{"formula": "chalcopyrite MgSiAs2(110) surface", "sg": "I-42d", "xc": "the study of adsorption in HSE06 (starting from r2SCAN's structures)", "CO adsorption energy (HSE06) [eV]": -0.43}
{"formula": "rhombohedral Bi2SeS2(0001) surface", "sg": "R-3m", "xc": "the study of adsorption in HSE06 (starting from r2SCAN+rVV10's structures)", "CO adsorption energy (HSE06) [eV]": 0.01}